First-principles data

formula, system, theory, remark, "solution energy per solute atom at the energetically preferred site, with respect to diamond [eV]"
one carbon atom introduced into the amorphous Ta₂N structure, "single cell, most stable site, Ta neighbors at 2.15, 2.16, 2.18, 2.22, 2.25, 2.30 Å, ZPE not included", PBEsol on rescaled r2SCAN geometries, "not checked against measurements; a most stable site has a host atom moved to another place, and a lower one may have been missed; a learned potential made the glass", -1.74